formula & symmetry & case & theory & remark & result \\
\hline
NbPtGe & P-6m2 & (11-20) surface, 6.5 Å film & HSE06 & - & work function φ 4.60 eV \\
Pb$_2$CdSe$_3$ & P$\bar{3}$m1, #164 & (10$\bar{1}$0) face, 14.6 Å film & HSE12 & - & computed E$_{gap}$ 1.66 eV \\
Ti$_2$Si & I4/mcm, #140 & (100) face, 15.2 Å film & optB88-vdW & doubtful: it includes the strain energy of another functional's geometry & γ$_{surf}$ 2.76 J/m^2 \\
TaTe$_2$ & R3m, #160 & two-dimensional structure, 3 layers & HSE03+SOC & - & work function φ 5.01 eV \\
Rb$_2$ScAlF$_4$Cl$_4$ & I4/mmm, #139 & - & LDA & - & longitudinal wave velocity of the polycrystalline aggregate 5.640 km/s; aggregate shear-wave velocity V$_S$ 3.193 km/s; Debye temperature Θ$_D$ from the average sound velocity 390.0 K \\
AuAg$_2$In & P4/mmm, #123 & - & r2SCAN & - & lattice parameter a 4.113 Å; c-axis lattice parameter 4.339 Å \\
Mo$_2$Se$_3$Te & Pm, #6 & W dopant on a Mo site (next to 2 Mo, 5 Se and 1 Te), 1 in 8 & r2SCAN+D3(BJ) & - & lattice parameter a 6.093 Å; unit-cell parameter b 3.320 Å; c-axis lattice parameter 6.638 Å; mean distance between the dopant and its 8 nearest neighbours 2.640 Å; volume change per atom 0.216 % \\
CrFeCoGa & F-43m & - & r2SCAN & doubtful & computed E$_{gap}$ 0.00 eV \\
Ru$_2$Ir$_2$Co & R3m, #160 & (11$\bar{2}$0) face, 9.3 Å film & SOGGA & - & work function φ 4.71 eV \\
Ga$_4$Al$_3$In$_3$P$_4$Sb$_6$ & Cm, #8 & - & PET-OMat-S (machine-learned potential) & - & average volume per atom 27.8 Å³ per atom \\
Ga$_2$AlNAs$_2$ & Cm, #8 & (010) face, 7.5 Å film & HISS & - & electron affinity 3.44 eV \\
Sc6Cu5Zn & Cmmm & W substituting for Sc (next to 7 Cu, 6 Sc and 1 Zn), 1 in 18 & HSE06 & - & substitutional energy 2.72 eV \\
Nb$_3$Rh & Fm$\bar{3}$m, #225 & (110) face, 6.8 Å film & BEEF-vdW & - & near-Fermi-level density of states (DOS, window half-width ≈ 0.2 eV) 1.136 states/eV per atom \\
Ag2FeCuAs2O8 & P-4 & - & HSE06 & doubtful: it relaxed to a cell whose proportions differ from the given one's by over 8% & computed E$_{gap}$ 1.61 eV \\
VInF$_3$ & Pm$\bar{3}$m, #221 & Mo dopant on a vanadium site, 1 in 6 & HSE06 & - & computed HOMO-LUMO gap 0.000 eV \\
Ni3Sn2Sb & Cmcm & (100) surface, 5.9 Å film & HSE06 & doubtful: it includes the strain energy of another functional's geometry & γ$_{surf}$ 1.26 J/m^2 \\